According to r²SCAN, 1T-IrTe2 has an e-ph-limited resistivity at 300 K, minimised over current direction of 37.63 μΩ-cm. According to r2SCAN+D4, HIO3 (space group P212121) has a formation energy per atom of -0.51 eV per atom. As measured, it has a formation enthalpy of -230.1 kJ/mol, or -0.477 eV/atom (single crystal, 298 K). According to r2SCAN+rVV10, hexagonal Na5Hg3 (space group P63/mcm, No. 193) has a calculated band-gap energy of 0.00 eV. According to r²SCAN, LiMg4Sb2As (space group R-3m) has an electron effective mass of 0.31 m0. According to r2SCAN+rVV10, alpha-PtO2 (space group P-3m1, No. 164) has a static εr of 10.3. According to r²SCAN, CsGa7 (space group R-3m) has a formation energy per atom of -0.16 eV per atom. At the PET-MAD level, LiNbTe2 (space group P63/mmc) shows a thermal pressure coefficient at 300 K from a machine-learning potential of 2.24 MPa/K. According to r2SCAN, for the best-conducting or the mean polarisation, rhombohedral SrYS2 (space group R-3m, No. 166) has a lowest plasmon energy (best-conducting or mean polarization) of 2.17 eV.